Computed values

PbGe3Se2Te2 in Cm was studied in DFT (PBEsol), where its frequency of the lowest Γ-point optical mode (negative values denote imaginary frequencies) equals 47.32 cm^-1.
SrGeNb2O8 in C2/m ((001) plane strained biaxially by -3%, remaining dimensions unchanged) was studied in DFT (PBEsol), where its frequency of the lowest Γ-point optical mode (negative values denote imaginary frequencies) equals 28.25 cm^-1.